DFT results

Within r2SCAN, TiZrCN(110) surface (space group P4/mmm, No. 123) (11.2 Å film) is found to have a density of states within about 0.2 eV of the Fermi energy of 0.354 states/eV per atom.
KHg₂(110) surface (space group Imma, No. 74) (4.3 Å film) was studied in LDA, where its density of states within about 0.2 eV of the Fermi energy equals 0.590 states/eV per atom.
Within LDA, rock-salt TiC(001) surface (space group Fm3̄m, No. 225) (12.9 Å film) is found to have a density of states within about 0.2 eV of the Fermi energy of 0.144 states/eV per atom.
Within PBEsol, the (001) surface of IrCo (space group C2/m) (8.6 Å film) (remark: doubtful) is found to have a density of states within about 0.2 eV of the Fermi energy of 1.693 states/eV per atom.
ScAuSi (space group P6̄m2, No. 187) was studied in PBEsol, where its density of states within about 0.2 eV of the Fermi energy equals 0.366 states/eV per atom.
Within PBEsol, Mg₂Pb(101̄0) surface (space group P3̄m1, No. 164) (8.8 Å film) is found to have a density of states within about 0.2 eV of the Fermi energy of 0.502 states/eV per atom.
Within optB86b-vdW, Hf₂TiSe₆ (space group R3̄, No. 148) (remark: doubtful) is found to have a density of states within about 0.2 eV of the Fermi energy of 0.145 states/eV per atom.
Within r2SCAN, TaP (space group P6̄m2, No. 187) is found to have a density of states within about 0.2 eV of the Fermi energy of 0.145 states/eV per atom.
Within PBE, the (10-10) surface of TiMoN2 (space group P-3m1) (9.9 Å film) is found to have a density of states within about 0.2 eV of the Fermi energy of 0.444 states/eV per atom.
Within LDA, Si₅CGe₄(112̄0) surface (space group R3m, No. 160) (5.6 Å film) is found to have a density of states within about 0.2 eV of the Fermi energy of 0.330 states/eV per atom.
CoPd(001) surface (space group C2/m, No. 12) (4.4 Å film) was studied in BLYP, where its density of states within about 0.2 eV of the Fermi energy equals 1.260 states/eV per atom, its spin polarization around the Fermi energy equals -77.85 % and its max. atomic spin moment m_s equals 1.955 μ_B.
Within r2SCAN, a (110) film of TiFe (about 8 Å thick, with Co for the outermost Fe) is found to have a density of states within about 0.2 eV of the Fermi energy of 0.500 states/eV per atom.